[RPBE on r²SCAN geometries] NiSi [Pnma], Ga migration by the interstitial mechanism, axes b < a < c (remark: not checked against measurements): energy barrier for migration parallel to [010] = 1.23 eV, in-plane migration barrier, (100) plane = 1.58 eV, migration barrier in all three dimensions = 1.70 eV, E_sol of Ga at the highest saddle point (μ_Ga = E_bulk) = 3.84 eV
[r2SCAN] β-Si3N4 [P63/m], Sb migration by the interstitial mechanism, path: the lowest for long-range travel along one line, charge +1 (remark: not checked against measurements): Em = 0.07 eV, pressure derivative of the migration barrier, dE_m/dP = -0.1 Å^3, strain derivative of the migration barrier for biaxial strain in the (001) plane (tensile positive) = -13 meV/%, slope of the hopping barrier versus tensile strain for uniaxial loading along [100] = -4 meV/%
[RPBE] TiAl₂ [Cmmm, No. 65], Al–vacancy pair on the Ti sublattice, axes labelled so that a is shorter than b (remark: the same calculation in r2SCAN missed its lab check on diffusion in compounds; uses lower magnetic states in which it wasn't relaxed): Em (∥ a) = 2.13 eV, sum of defect formation energy and migration barrier along a, stoichiometric crystal at 300 °C = 4.31 eV, c-axis migration barrier = 2.72 eV, activation energy for diffusion along c (formation + migration), stoichiometric crystal at 300 °C = 4.90 eV, activation energy for c-axis migration, measured from the lowest-lying metastable configuration on the path = 2.54 eV
[r2SCAN] 4H-carborundum, Moᵢ migration, path: the lowest for long-range travel within one plane, charge +1 (remark: not checked against measurements): Em = 3.26 eV
[PBEsol] the Li vacancy on Al/Li-terminated L12 Al3Li(110), top atoms shifted to the lowest form found in the cut's own cell (remark: the same calculation in r2SCAN missed its lab check on pure metals' adatoms; this form of the face wouldn't be stable in equilibrium): barrier height for migration along the [001] direction = 0.35 eV, diffusion activation energy Q = E_f + Em along [001], stoichiometric crystal at 300 °C = 0.93 eV
[r2SCAN] PdSi [Pnma], Pd-Si divacancy (remark: this method missed its lab check on diffusion in compounds; a lower path may exist): Em (∥ a) = 0.94 eV, sum of defect formation energy and migration barrier along a, stoichiometric crystal at 300 °C = 2.43 eV, migration barrier along b = 0.86 eV, E_f + Em for diffusion along [010], stoichiometric crystal at 300 °C = 2.35 eV, c-axis migration barrier = 0.94 eV, activation energy for diffusion along c (formation + migration), stoichiometric crystal at 300 °C = 2.43 eV
[HSE06 on r²SCAN geometries] Ta2AlC [P63/mmc], Cu migration by the interstitial mechanism (remark: not checked against measurements; a hybrid on so coarse a k-mesh is unreliable in a metal): in-plane migration barrier, (001) plane = 0.88 eV
[DD-r²SCAN] hafnium(IV) silicate [I4₁/amd, No. 141], migration of the F_O–Va_O pair, path: the lowest for long-range travel, charge +1 (remark: not checked against measurements): Em = 4.48 eV